DFT results

- Tl2CeSmS4 [P2/m]: r²SCAN+rVV10 VB1–VB2 splitting in the spin channel of the VBM 0.97 eV, ΔE to VB top of opposite spin 0.99 eV
- SrPdVO5 [P-1]: r2SCAN meta-GGA VB1–VB2 splitting in the spin channel of the VBM 0.01 eV
- CaCoP2O7 [P-1]: r²SCAN+U VB1–VB2 splitting in the spin channel of the VBM 0.06 eV
- Tl2WCl2F4 [C2/m]: r²SCAN+U VB1–VB2 splitting in the spin channel of the VBM 0.06 eV
- Na3CoO4 [Fmm2]: r²SCAN+U VB1–VB2 splitting in the spin channel of the VBM 0.02 eV
- CrSnO(BO3) [Pnma]: r²SCAN+U VB1–VB2 splitting in the spin channel of the VBM 0.42 eV
- LiRaVF6 [C2]: r²SCAN+U VB1–VB2 splitting in the spin channel of the VBM 0.00 eV
- CsRbPaBr6 [P-31c]: r²SCAN+rVV10 VB1–VB2 splitting in the spin channel of the VBM 0.00 eV, ΔE to VB top of opposite spin 2.25 eV